First-principles data

The (110) surface plane of Ta<sub>2</sub>VRe<sub>2</sub> (No. 123) was studied in DFT (r2SCAN), where its work function φ equals 4.8 eV.

ZnCoS<sub>2</sub> (No. 26) was studied in DFT (r2SCAN), where its magnetic moment equals 0.0 μ_B/atom.

Within hybrid DFT (HSE06), ordered In<sub>0.5</sub>Ga<sub>0.5</sub>S (No. 160) is found to have a calculated E<sub>g</sub> (direct) of 2.39 eV, a crystal density of 3.83 g/cc and a formation energy with respect to competing phases of 36 meV/atom.

KPt<sub>2</sub>Zn<sub>2</sub> (No. 139) was studied in DFT (r2SCAN), where its atomic volume equals 20 Å^3/atom.

Within r2SCAN+rVV10, BaCu<sub>2</sub>O<sub>4</sub> (No. 65) is found to have a crystal density of 5.09 g/cc, a formation energy with respect to competing phases of -59 meV/atom and a cohesive energy (E<sub>coh</sub>) of 4.60 eV/atom.

zinc metagermanate (ZnGeO<sub>3</sub>) (No. 62) was studied in DFT (r2SCAN), where its modulus of rigidity (G) equals 117 GPa and its E equals 302 GPa.

Within r2SCAN+rVV10, the (102) surface of NaSiAsS (Amm2) is found to have an E<sub>surf</sub> of 0.2 J/m².

Within DFT (r2SCAN), the (010) surface plane of Hf<sub>2</sub>Nb<sub>5</sub>Tc (No. 25) is found to have an E<sub>surf</sub> of 2.2 J/m².

ordered Cu<sub>3</sub>Ta<sub>0.5</sub>Nb<sub>0.5</sub>Te<sub>4</sub> (No. 216) was studied in DFT (r2SCAN), where its K<sub>0</sub> equals 34 GPa.

Within r2SCAN with the gap of HSE06, with independent particles, Li8CuAg2AuSb4 (I-42m) (gap: HSE06, wavelength: 365, period: 100, width: 30, height: 150) is found to have a real part of the film's complex refractive index at 365 nm of 3.98 and a k<sub>film</sub>(365 nm) of 2.31.

Sr<sub>6</sub>ScAl(BO<sub>3</sub>)<sub>6</sub> (No. 148) was studied in DFT (r2SCAN), where its atomic volume equals 12 Å^3/atom.

KNiO2 (C2/m) was studied in r2SCAN+U, where its formation energy with respect to competing phases equals 14 meV/atom.